Simulation summary

the reaction Ir(CH2CHCHCH2)(Cp)* + O* → Ir(cyclo[CCHCHCHCH])(CH2CHCHCH2)* + OH* on Ir(211) precovered with 7.7 O per nm², 1.82 nm² cell by optB88-vdW//rev-vdW-DF2 (remark: the same calculation in rev-vdW-DF2 missed its lab check on clean surfaces' barriers; the clean surface's cell may differ in width) -> change in transition-state energy from the clean surface, with both energies relative to the gas 2.95 eV